[LDA] TaMo3S8 [Imm2], +3% biaxial strain in the (010) plane: volume = 17.9 Å³ per atom
[PET-MAD-S 1.6 (machine-learned potential)] tetragonal HfSi5N8 [I-4, tetragonal], -1.6% uniaxial strain along [001]: volume = 10.4 Å³ per atom
[PBE] tetragonal BaPd2PAs [P4mm, tetragonal]: volume = 21.9 Å³ per atom
[PBE] monoclinic ordered Ga0.25Al0.75As [P2/m, monoclinic]: calculated band gap = 0.00 eV; vs experiment: Ga0.25Al0.75As (alloy, F-43m): band gap 2.0 eV (300 K, indirect, Schottky barrier photoresponse)